DFT results

With r2SCAN meta-GGA, we obtain for Pr2Ga [Pnma] (remark: 4f moments left out) a net magnetic moment μ of 0.0 μB per atom. Calculations on Ti3NbAl2 [No. 164] with DFT (PBEsol) yield a computed VBM–CBM gap of 0.0 eV. Calculations on AgIn2Te3I [No. 1] with HSE06 hybrid DFT yield a computed lowest direct bandgap of 1.64 eV and a computed Eg^SOC of 1.41 eV. With r2SCAN+U+rVV10, we obtain for CuCrO2 [R-3m] a shear modulus of 56 GPa and a Young's modulus of 153 GPa.